| Crystal | Symmetry | Case | experiment | Method | Remark | Result |
|---|---|---|---|---|---|---|
| 4H-SiC | - | +1% biaxial strain in the (10-10) plane | unstrained SiC (cubic, F-43m): smallest direct gap 6.0 eV (300 K) | r2SCAN | - | theoretical direct band gap 3.725 eV |
| Li₃ReO₄ | I-42m, No. 121 | at 5 GPa | - | evGW0@r2SCAN | - | theoretical direct band gap 2.723 eV |
| 3R-MoSe₂ | - | - | MoSe2 (P63/mmc): smallest direct gap 1.57 eV (300 K, A exciton transition energy, exciton binding not added) | r2SCAN+rVV10+SOC | - | theoretical direct band gap 1.445 eV |
| BaSr5Si2O10 | Fmm2 | -3.6% biaxial strain in the (001) plane | - | evGW@r2SCAN | - | theoretical direct band gap 6.179 eV |
| alpha-Zn₂V₂O₇ | - | - | - | HSE06 | - | theoretical direct band gap 4.151 eV |
| AgLiTe | Pnma | on the lattice of NaLiTe | - | HSE06 | - | theoretical direct band gap 1.591 eV |
| CaBiS₂Br | C2/m, No. 12 | - | - | PBEsol+D3(BJ) | - | theoretical direct band gap 2.090 eV |
| BaSn2O3 | C2/c | +0.75% shear strain between [001] and [010] | - | r2SCAN+D3(BJ)-ATM | - | theoretical direct band gap 1.854 eV |
| Zn6S2TeSe3 | P1 | +0.75% uniaxial strain along [001] | - | r2SCAN | - | theoretical direct band gap 1.875 eV |
| ordered Mg₀.₂Cd₀.₄Zn₀.₄Se | I-4m2, No. 119 | on the lattice of MgHg2Zn2Se5 | - | LDA | - | theoretical direct band gap 0.868 eV |
| ordered Hf₀.₅Zr₀.₅O₂ | I-4m2, No. 119 | at 5 GPa | - | HSE06 | - | theoretical direct band gap 5.787 eV |
| ordered Ca₂AuSb₀.₅P₀.₅ | P2/m, No. 10 | - | - | HISS | doubtful: the gap is so narrow that the bands may be crossed or inverted | theoretical direct band gap 0.118 eV |
| GaAlB₃N₅ | R3m, No. 160 | at 5 GPa | - | r2SCAN+rVV10 | - | theoretical direct band gap 3.913 eV |
| Ca₄ZnO₅ | I4, No. 79 | - | - | vdW-DF3-opt1 | - | theoretical direct band gap 3.225 eV |
| SrAl₂S₄ | I422, No. 97 | - | - | HISS | - | theoretical direct band gap 5.501 eV; hole eff. mass (directional harmonic avg.) 1.261 mₑ; shear modulus (VRH average) 25.17 GPa; E_VRH 62.40 GPa; elastic stiffness coefficient c11 59.96 GPa; elastic stiffness coefficient c12 23.35 GPa |
| NaLiCdTiO₄ | I-4, No. 82 | -3% biaxial strain in the (001) plane | - | PBEsol | - | theoretical direct band gap 3.581 eV |